Simulation summary

DFT (r2SCAN) run on cubic actinium tin oxide Ac2Sn2O7 [Fd-3m, #227] finished: 6d-projected electron count per Ac site in the occupied bands = 1.0, occupied Ac 6d band center relative to the valence band maximum = -1.99 eV, 5f-projected electron count per Ac site in the occupied bands = 0.4, occupied Ac 5f band center relative to the valence band maximum = -1.70 eV, 5s-projected electron count per Sn site in the occupied bands = 0.7, occupied Sn 5s band center relative to the valence band maximum = -5.68 eV
DFT (r2SCAN) run on monoclinic intermetallic CoGa [C2/m, #12] finished: 3d-projected electron count per Co site in the occupied bands = 7.9, centroid of the occupied Co 3d PDOS (E_F = 0) = -2.07 eV, 4s-projected electron count per Ga site in the occupied bands = 1.1, centroid of the occupied Ga 4s PDOS (E_F = 0) = -7.69 eV, 4p-projected electron count per Ga site in the occupied bands = 2.4, centroid of the occupied Ga 4p PDOS (E_F = 0) = -4.67 eV
DFT (r2SCAN) run on tetragonal intermetallic Mn3NiAl4 [P4/mmm, #123] finished: 3d-projected electron count per Mn site in the occupied bands = 5.8, centroid of the occupied Mn 3d PDOS (E_F = 0) = -2.38 eV, 3d-projected electron count per Ni site in the occupied bands = 9.0, centroid of the occupied Ni 3d PDOS (E_F = 0) = -2.48 eV, 3p-projected electron count per Al site in the occupied bands = 2.5, centroid of the occupied Al 3p PDOS (E_F = 0) = -3.94 eV
DFT (r2SCAN) run on hexagonal titanium niobium tin boride TiNbSnB [P-6m2, #187] finished: 3d-projected electron count per Ti site in the occupied bands = 2.8, centroid of the occupied Ti 3d PDOS (E_F = 0) = -1.99 eV, 4d-projected electron count per Nb site in the occupied bands = 4.2, centroid of the occupied Nb 4d PDOS (E_F = 0) = -2.69 eV, 5s-projected electron count per Sn site in the occupied bands = 1.4, centroid of the occupied Sn 5s PDOS (E_F = 0) = -7.66 eV
DFT (r2SCAN) run on monoclinic silver rhodium titanium sulfide Ag2Rh2TiS6 [C2/m, #12] finished: 3p-projected electron count per S site in the occupied bands = 4.6, occupied S 3p band center relative to the valence band maximum = -3.59 eV
DFT (r2SCAN) run on Hf3Zn5 [Cmcm] finished: 5d-projected electron count per Hf site in the occupied bands = 3.6, centroid of the occupied Hf 5d PDOS (E_F = 0) = -1.82 eV, 3d-projected electron count per Zn site in the occupied bands = 9.9, centroid of the occupied Zn 3d PDOS (E_F = 0) = -7.38 eV
r2SCAN+rVV10 run on monoclinic calcium lanthanum phosphide CaLa5P6 [C2/m, #12] finished: 5d-projected electron count per La site in the occupied bands = 1.9, 4f-projected electron count per La site in the occupied bands = 0.2, centroid of the occupied La 4f PDOS (E_F = 0) = -0.74 eV, 3p-projected electron count per P site in the occupied bands = 4.0, centroid of the occupied P 3p PDOS (E_F = 0) = -1.08 eV
DFT (r2SCAN) run on cubic lanthanum palladium fluoride LaPdF6 [Fm-3m, #225] finished: 2p-projected electron count per F site in the occupied bands = 5.5, occupied F 2p band center relative to the valence band maximum = -4.00 eV
DFT (r2SCAN) run on C1b MnAuSb finished: 3d-projected electron count per Mn site in the occupied bands = 5.6, centroid of the occupied Mn 3d PDOS (E_F = 0) = -3.26 eV, 5d-projected electron count per Au site in the occupied bands = 9.7, centroid of the occupied Au 5d PDOS (E_F = 0) = -4.65 eV, 5s-projected electron count per Sb site in the occupied bands = 1.8, centroid of the occupied Sb 5s PDOS (E_F = 0) = -9.66 eV
r2SCAN+U run on rhombohedral MgCr3(SO4)6 [R3, #146] finished: 3d-projected electron count per Cr site in the occupied bands = 4.0, occupied Cr 3d band center relative to the valence band maximum = -2.64 eV, 3p-projected electron count per S site in the occupied bands = 1.2, occupied S 3p band center relative to the valence band maximum = -6.70 eV, 2p-projected electron count per O site in the occupied bands = 4.9, occupied O 2p band center relative to the valence band maximum = -3.45 eV
r2SCAN+rVV10 run on triclinic C28H34N4O2 [P-1, #2] finished: 2p-projected electron count per C site in the occupied bands = 2.8, occupied C 2p band center relative to the valence band maximum = -5.66 eV, 1s-projected electron count per H site in the occupied bands = 0.7, occupied H 1s band center relative to the valence band maximum = -6.16 eV, 2p-projected electron count per O site in the occupied bands = 4.7, occupied O 2p band center relative to the valence band maximum = -4.06 eV
DFT (r2SCAN) run on tetragonal intermetallic NiAuIn4 [P4/mmm, #123] finished: 3d-projected electron count per Ni site in the occupied bands = 8.9, centroid of the occupied Ni 3d PDOS (E_F = 0) = -1.77 eV, 5d-projected electron count per Au site in the occupied bands = 9.5, centroid of the occupied Au 5d PDOS (E_F = 0) = -5.36 eV, 5s-projected electron count per In site in the occupied bands = 1.1, centroid of the occupied In 5s PDOS (E_F = 0) = -5.76 eV
r2SCAN+U run on monoclinic silver cobalt chloride Ag3Co2Cl8 [C2/m, #12] finished: 4d-projected electron count per Ag site in the occupied bands = 9.8, centroid of the occupied Ag 4d PDOS (E_F = 0) = -2.23 eV, 3d-projected electron count per Co site in the occupied bands = 7.2, centroid of the occupied Co 3d PDOS (E_F = 0) = -3.62 eV, 3p-projected electron count per Cl site in the occupied bands = 5.6, centroid of the occupied Cl 3p PDOS (E_F = 0) = -2.73 eV
DFT (r2SCAN) run on monoclinic intermetallic Y2AgAu6 [C2/m, #12] finished: 4d-projected electron count per Y site in the occupied bands = 2.3, centroid of the occupied Y 4d PDOS (E_F = 0) = -3.06 eV, 4d-projected electron count per Ag site in the occupied bands = 9.9, centroid of the occupied Ag 4d PDOS (E_F = 0) = -4.39 eV, 5d-projected electron count per Au site in the occupied bands = 9.7, centroid of the occupied Au 5d PDOS (E_F = 0) = -4.59 eV
r2SCAN+rVV10 run on SnNS [P21/c] finished: 5s-projected electron count per Sn site in the occupied bands = 1.8, occupied Sn 5s band center relative to the valence band maximum = -5.40 eV, 5p-projected electron count per Sn site in the occupied bands = 1.4, occupied Sn 5p band center relative to the valence band maximum = -2.82 eV, 2p-projected electron count per N site in the occupied bands = 3.0, occupied N 2p band center relative to the valence band maximum = -7.23 eV
DFT (r2SCAN) run on La2Ni4InAl [P-3m1] finished: 5s-projected electron count per In site in the occupied bands = 1.2, centroid of the occupied In 5s PDOS (E_F = 0) = -6.50 eV, 5p-projected electron count per In site in the occupied bands = 2.4, centroid of the occupied In 5p PDOS (E_F = 0) = -2.77 eV, 3p-projected electron count per Al site in the occupied bands = 2.3, centroid of the occupied Al 3p PDOS (E_F = 0) = -2.65 eV